1. Hf in P-62m: r2SCAN, with faces that a learned potential relaxed and DFT didn't E_f (5 nm NP, from slabs relaxed by MLIP, not DFT) 0.416 eV per atom
2. Nb6LiN3S6 in P-31m: r2SCAN, with faces that a learned potential relaxed and DFT didn't E_f (5 nm NP, from slabs relaxed by MLIP, not DFT) -1.164 eV per atom
3. Ta2Sr2O7 in Cmc21: r2SCAN+rVV10, with faces that a learned potential relaxed and DFT didn't E_f (5 nm NP, from slabs relaxed by MLIP, not DFT) -3.251 eV per atom
4. rhombohedral GaLaO3 in R-3c: r2SCAN, with faces that a learned potential relaxed and DFT didn't E_f (5 nm NP, from slabs relaxed by MLIP, not DFT) -2.828 eV per atom
5. SrNa2C3 in I4/mmm, face: (0 0 1): r2SCAN, with faces that a learned potential relaxed and DFT didn't E_f (5 nm NP, from slabs relaxed by MLIP, not DFT) 0.175 eV per atom
6. SrBi2O4 in P21/m: r2SCAN+rVV10, with faces that a learned potential relaxed and DFT didn't E_f (5 nm NP, from slabs relaxed by MLIP, not DFT) -1.765 eV per atom
7. Mn4BBi2 in I4/mcm: r2SCAN, with faces that a learned potential relaxed and DFT didn't E_f (5 nm NP, from slabs relaxed by MLIP, not DFT) 0.123 eV per atom
8. In4Zr5 in P4/mmm: r2SCAN, with faces that a learned potential relaxed and DFT didn't E_f (5 nm NP, from slabs relaxed by MLIP, not DFT) -0.098 eV per atom